DFT results

1. wz-CoO(0001) with 5.7 bridging OH nm⁻², as a model of the native oxide on cobalt, MoOF4 adsorbed, surface cell area 1.40 nm²: r2SCAN+rVV10 (remark: not checked against measurements; includes a rearrangement of the surface) molecular adsorption energy (negative if bound) -2.86 eV
2. amorphous In-Ga oxide (In:Ga = 3:1), O atom (bonded to 3 In and 1 Ga; 3.04 Å from the defect) at interstitial H (charge -1; as H on metal; nearest metals In at 1.8 Å, In at 2.0 Å, Ga at 2.4 Å, In at 2.9 Å and In at 3.5 Å): HSE06 on r2SCAN geometries (remark: such values missed their lab check; a learned potential made the glass; usually not the lowest form at this charge; includes a lasting rearrangement of the glass) quadrupole coupling C_Q of ¹⁷O 3.43 MHz
3. In in place of one Mo atom 4.1 Å below the Si-terminated Mo3Si(110) surface: rev-vdW-DF2 height of In above the clean surface's top atoms -4.04 Å, displacement of In from the lattice site 0.08 Å, distance from In to the nearest Mo 2.58 Å, distance from In to the nearest Si 2.78 Å, Bader charge of In 0.19 e, largest displacement of a host atom 0.17 Å
4. zirconium trialuminide (#139), complex of one Zr atom on an Al site and one Al vacancy, D0₂₃ structure: r2SCAN + transition-state theory with r2SCAN vibrations (remark: this method missed its lab check on diffusion in compounds; may not be converged with the cell's size) log10 of the defect's own diffusion coefficient in cm²/s at 300 °C (along c) -22.5
5. gas-phase dissociative ionization e⁻ + YMe2(OH) → YMe(OH)⁺ + CH3 + 2 e⁻: CCSD(T)//ωB97X-D3(BJ) (remark: not checked against measurements) thermochemical threshold energy at 0 K 8.51 eV
6. (110) face of CsCl-type NiAl with an isolated Al adatom in each surface cell, surface cell area 93 Å²: r2SCAN + Boltzmann transport (remark: this method missed its lab check on pure metals) diffuseness 1 - p of electron scattering (share of drift momentum lost, 0 if specular) 0.446, added resistivity times thickness per surface of a thick film (averaged over current directions) 6.18 μΩ cm nm, added resistivity times thickness per surface of a thick film (current along [001]) 4.56 μΩ cm nm, added resistivity times thickness per surface of a thick film (current along [1-10]) 7.80 μΩ cm nm, diffuse-scattering cross-section per defect 22.4 Å², rise in resistivity times thickness over the clean surface's, scaled to one defect per nm² 3.10 μΩ cm nm
7. bare RuAl(110), C atom (bonded to F, and to 2 Ru of the surface) of intact adsorbed CF, coverage 1.00 per nm²: r2SCAN on r2SCAN+rVV10 geometries (remark: at best metastable, as a reacted form is lower) Bader charge of C (ground state) 0.01 e, Bader charge of C (with the core hole, counting its charge) -0.45 e, adsorbate's gain of Bader electrons with the core hole (which overstates the charge transfer) 1.17
8. wurtzite GaN doped with Sc (41.7% of all cation sites), with the dopants restricted to alternating c-planes, no applied stress or strain, modeled with a Ga28Sc20N48 cell: HSE06 hybrid DFT lattice constant a 3.331 Å, lattice constant c 5.244 Å
9. aqueous H2O2/H3O⁺ oxidation of the Ge-Si bond in the SiGe model cluster GeH2(SiH3)-SiH3, microsolvated by 3 additional waters, 1 M etchant with its components preassociated, oxidation in a single step: LC-ωPBE-D3(BJ)/SMD//B3LYP-D4 (remark: this method missed its lab check) Gibbs energy of the reactant complex relative to the separated reactants (25 °C) 20.8 kJ/mol, Gibbs energy of the transition state relative to the separated reactants (Ge-O forms, Si-O forms, Ge-Si breaks, O-O breaks and 2 H transfers, 25 °C) 166.1 kJ/mol, Gibbs energy of the product complex relative to the separated reactants (25 °C) -403.6 kJ/mol
10. BHN(C(CH3)(NCH3))(CH3) adsorbed on Ni(111): r2SCAN+rVV10//rev-vdW-DF2 (remark: the same calculation in rev-vdW-DF2 missed its lab check) formation energy (against BH3(g), NH3(g), CH4(g) and H2(g)) 1.61 eV
11. SiH2Br2 adsorbed on Mo(111): rev-vdW-DF2 (remark: this method missed its lab check; some starts fell apart, so it may be short-lived) adsorption energy (negative if bound) -0.89 eV, formation energy (against HBr(g), SiH4(g) and H2(g)) -2.41 eV
12. theta-alumina, defect pair of the H interstitial and the H interstitial, most stable geometry for each charge state: HSE06 hybrid DFT (remark: the pair may not be bound; not checked against measurements) lowest principal value of the elastic dipole (positive if it expands the crystal) (charge -2, Fermi level at the valence band top) 4.7 eV, middle principal value of the elastic dipole (positive if it expands the crystal) (charge -2, Fermi level at the valence band top) 10.7 eV, highest principal value of the elastic dipole (positive if it expands the crystal) (charge -2, Fermi level at the valence band top) 26.0 eV
13. Ru(dmpd)2 adsorbed on Ru(0001) precovered with 5.0 H per nm², 1.59 nm² cell, dmpd: 2,4-dimethylpentadienyl: rev-vdW-DF2 (remark: the search may have missed a lower arrangement of the layer) net Bader charge on the adsorbate 0.19 e, work function change on adsorption -1.52 eV, highest harmonic wavenumber of the adsorbate 3130 cm-1
14. hydroxylated (-111) face of monoclinic-phase HfO2 bearing 2.3 terminal and 2.3 bridging OH groups per square nanometer, C atom (bonded to O and Mo; one of 5 alike) of intact adsorbed Mo(CO)6, adsorbate coverage of 0.76 per nm²: r2SCAN ΔSCF on r2SCAN+rVV10 geometries (remark: its lab check passed, but had no case like this; a bond of the surface opens) core-level C 1s binding energy (from the vacuum level of the adsorbate-free surface, calibrated to one measured line) 291.66 eV
15. Br atom loss from gaseous CF2BrI to form CF2I: PBE0-D3(BJ)//ωB97X-D3(BJ) (remark: not checked against measurements) bond dissociation energy at 0 K 2.62 eV
16. Cu(100) with 1.0 I/nm² on the terrace, etch step *CuI + *I → CuI2(g) (the Cu is an adatom, and takes I from the terrace), 1.01 nm² supercell: r2SCAN+rVV10 (remark: not checked against measurements; the open-shell product is less sure) reaction energy (to the separated products) 4.50 eV, desorption energy of the gaseous product 4.43 eV
17. amorphous In-Ga-Zn oxide (In:Ga:Zn = 1:3:2), O atom (neighbours Ga at 1.82 Å (which has 4 O), Ga at 1.86 Å (5 O), In at 2.25 Å (6 O)), defect-free, quenched sample 1, 1 eV broadening, energy scale calibrated to ZnO's measured peak: LAK with a full core hole on r2SCAN geometries (remark: such values missed their lab check; a learned potential made the glass) onset of the O K-edge absorption (where the cross-section reaches 0.25 Mb) 532.39 eV, centroid of the O K-edge absorption (over 528 to 548 eV) 538.46 eV, peak energy of the O K-edge absorption (1st of 5 peaks) 534.2 eV, peak energy of the O K-edge absorption (2nd of 5 peaks) 535.7 eV, peak energy of the O K-edge absorption (3rd of 5 peaks) 538.0 eV, peak energy of the O K-edge absorption (4th of 5 peaks) 540.7 eV
18. amorphous In-Ga-Zn-O (In:Ga:Zn = 2:1:2), O atom (bonded to 3 In and 1 Zn; 3.09 Å from the defect) at an O vacancy holding one H (charge +1; as H on metal; the missing O was bonded to 3 In and 1 Ga; nearest metals Ga at 1.9 Å, In at 2.2 Å, In at 2.4 Å, In at 2.5 Å and Ga at 3.4 Å): LAK on r2SCAN geometries (remark: such values missed their lab check; a learned potential made the glass) quadrupole coupling C_Q of ¹⁷O 3.04 MHz
19. amorphous In-Ga-Zn-O (In:Ga:Zn = 4:1:1), hydroxyl's H at interstitial H (charge +1): r2SCAN meta-GGA (remark: such values missed their lab check, which had only other elements; a learned potential made the glass; some sites aren't minima in HSE06; some sites include a lasting rearrangement of the glass) size of the quadrupole coupling C_Q of ²H (mean over the 5 sites where its O is bonded to 3 In) 0.238 MHz
20. low-density a-InGaZnO4 model with ρ = 5.53 g·cm⁻³, In atom (neighbours O at 2.01, 2.02, 2.10 and 2.24 Å; nearest metal Zn at 3.09 Å; 2.17 Å from the defect) at an O vacancy (charge +2; the missing O was bonded to 2 In and 1 Ga; nearest metals In at 2.2 Å, Ga at 2.3 Å, In at 2.4 Å, In at 3.3 Å and Ga at 3.6 Å): HSE06 on r2SCAN geometries (remark: such values missed their lab check, which had only other elements; a learned potential made the glass) quadrupole coupling C_Q of ¹¹⁵In 425 MHz, field-gradient asymmetry η 0.69
21. superlattice extrinsic stacking fault on (1 1 1) with displacement vector 1/3[-1 -1 2] on each of two planes in L12 Al3Li: r2SCAN meta-GGA radius of the largest interstitial hole, to the nearest nucleus 2.00 Å
22. zinc-blende ZnS(110), with one H2S for each top Zn, a third of them split into SH and H, band of the bend of SH bonded to Zn (mixed with the bend of SH bonded to three Zn; one mode per cell), 1.2 nm² cell: GGA-PBEsol (remark: not checked against measurements) infrared intensity (per cell, field normal to the surface) 4.0 km/mol
23. BHCl⁺ → H⁺ + BCl in the gas phase: ωB97M-V//ωB97X-D3(BJ) (remark: not checked against measurements) dissociation energy at 0 K 8.62 eV
24. OH-terminated a-WO3 (4.1 OH/nm²) as a model for tungsten native oxide, reaction O-H* + Ru(dmpd)2 → O-Ru(dmpd)* + Hdmpd (Ru(dmpd)2 = bis(2,4-dimethylpentadienyl)ruthenium), A = 1.46 nm², P = 10 Pa: transition-state theory on rev-vdW-DF2//r2SCAN+rVV10 (remark: this method missed its lab check on sticking probabilities; a lower path may exist; one patch of a glass that a learned potential made; the saddle may be that of another motion) Arrhenius activation energy of the reaction from the adsorbed state (250 °C) 0.18 eV, log10 of the rate constant of the reaction from the adsorbed state in s⁻¹ (250 °C) 11.4, log10 of the reverse rate constant in s⁻¹ (250 °C) 10.8, log10 of the reaction probability per collision (250 °C) 0.0